Simulation summary

At the r2SCAN level, the P21/c monoclinic phase of ZrO2 with Tb dopants at 6.25% of cation sites and charge-neutralizing O vacancies at 1.56% of sites (σ = 0, single SQS configuration, Zr30Tb2O63) (remark: not checked against measurements) shows a mean optical permittivity of 4.76.